| crystal | space group | system | method | remark | result | experimental value |
|---|---|---|---|---|---|---|
| MgCdZnSe3 | No. 156 | Al dopant on a Zn site (AlZn) (site 2 of 2), 1 in 6 | r2SCAN | doubtful: the moment doesn't fit the electron count, so bands are partly filled on this k-mesh | cell spin magnetic moment 0.546 μB; largest on-site spin moment 0.036 μB | - |
| TiIn3 | No. 139 | neutral Ti vacancy (VTi), 36-atom cell, Ti-rich | SevenNet-l3i5 (machine-learned potential) | - | E_form 0.57 eV | - |
| GaAl2P2Sb (100) surface | No. 119 | 6.0 Å film | PET-OMat-S (machine-learned potential) | - | surface energy 0.68 J m⁻² | - |
| wurtzite InN | No. 186 | Mn dopant on an In site (MnIn), 4.17% Mn | r2SCAN+rVV10 | doubtful: the moment doesn't fit the electron count, so bands are partly filled on this k-mesh | theoretical largest energy gap near the Fermi level 0.251 eV; theoretical energy gap between occupied and unoccupied states 0.000 eV | undoped InN (wurtzite, P63mc): band gap 0.7 eV (298 K, approximate) |